First-principles data

| Formula | Symmetry | System | Method | Remark | Result |
|---|---|---|---|---|---|
| aluminum | #225 | pure shear stress on the (110) plane in the [1-10] direction | r2SCAN meta-GGA | past the first instability in r2SCAN | volume change (at 20% shear strain) 1.8 %; volume change (at 21% shear strain) 1.9 %; volume change (at 21.9% shear strain) 1.9 %; volume change (at 22.8% shear strain) 1.9 %; volume change (at 24.5% shear strain) 1.9 % |
| tungsten disilicide | #139 | C11b-type, uniaxial deformation normal to the (110) plane, zero transverse strain | r2SCAN meta-GGA | past the first instability in r2SCAN | volume change (at 12% tensile strain) 12.0 %; volume change (at 15% tensile strain) 15.0 %; volume change (at 18% tensile strain) 18.0 %; volume change (at 21% tensile strain) 21.0 %; volume change (at 24% tensile strain) 24.0 %; volume change (at 27% tensile strain) 27.0 % |